Q: What does hybrid DFT (HSE06) give for the (100) surface of Ca4FeO5 [I4/m] (11.0 Å film)?
A: The electron affinity (EA) is 1.00 eV.

Q: What does DFT-LDA give for the (11-20) surface plane of SnPb2STe2 [P-3m1] (slab thickness = 4.4 Å)?
A: The electron affinity (EA) is 3.71 eV.

Task: estimate the DFT (PBEsol) result for a slab cut parallel to the (11-20) plane of CoCuK2H6 (thickness ≈ 11 Å, indices referred to the ordered cell).
Answer: electron affinity (EA) 2.13 eV

Q: What does SOGGA give for the (001) surface plane of AlBiO3 [Pcca] (slab thickness = 4.9 Å)?
A: The electron affinity (EA) is 2.54 eV.